DFT results

[r²SCAN+rVV10] amorphous Al₂O₃ surface at a coverage of 7.2 OH per nm², C atom (in C11H24N3Zr; bonded to H, 2 C and Zr; one of 5 alike) of reacted ZrCp(NMe2)3 (turned into C11H24N3Zr (with H from the slab, on O)), coverage = 0.45/nm2 (remark: one small patch, and a learned potential made the glass; the surface is metastable, as it has a lower form; other products may be lower): internuclear distance of the carbon-hydrogen bond = 1.08 angstrom, d_C-C = 1.41 angstrom, internuclear distance of the carbon-zirconium bond = 2.53 angstrom, perpendicular height above the outermost heavy atom of the adsorbate-free substrate = 3.1 angstrom
[r²SCAN+rVV10] α-cristobalite SiO2(101) with 2.4 OSiMe3 and 2.4 OH per nm², C atom (in a molecule with no bond to the surface; bonded to 3 H and C) of intact adsorbed BuNH2, coverage 0.61 per nm² (remark: one of several forms of this termination): internuclear distance of the carbon-hydrogen bond = 1.09 angstrom, d_C-C = 1.52 angstrom, perpendicular height above the outermost heavy atom of the adsorbate-free substrate = 2.1 angstrom